DFT results

compound; symmetry; system; method; remark; electron work function [eV]
Sr2AlO4; I4/mmm; (001) surface, 12.4 Å film; DFT (PBEsol); -; 4.2
manganese tetraboride (MnB4); -; slab model of the (010) surface, about 11 Å thick, with carbon in place of the outermost boron; r2SCAN meta-GGA; doubtful; 5.6
Cu4Ni4Pd(100) surface; I4/mmm, no. 139; 7.6 Å thin film; DFT (PBEsol); -; 4.6
NbV5W4; P4/mmm; (110) surface, 4.3 Å film; MS-B86bl; -; 4.5
niobium diarsenide (NbAs2); C2/m, no. 12; (100) face, 8.1 Å thin film; SCAN; -; 4.7
Ir2La3Ca2(110) surface; C2/m, no. 12; 3.7 Å thin film; DFT (PBEsol); -; 2.6
Ag3Te2(001) surface; P-421m, no. 113; 10.2 Å thin film; DFT (PBEsol); -; 5.0
Ni6Fe(11-20) surface; R-3, no. 148; 9.8 Å thin film; r2SCAN+rVV10; -; 4.6
AlY3Se2; -; slab model of the (001) surface, around 13 Å in thickness, indices relative to the ordered structure's axes, outermost Y exchanged for Sc; DFT (PBEsol); -; 3.3
RuTiZr2N4(010) surface; P21/m, no. 11; 8.0 Å thin film; r2SCAN meta-GGA; -; 3.2
Cs2NiPo2; Immm; (010) surface, 12.6 Å film; r2SCAN meta-GGA; -; 3.4
Au3Pd4Ti4(001) surface; I4/mmm, no. 139; 15.7 Å thin film; r2SCAN+SOC; -; 4.9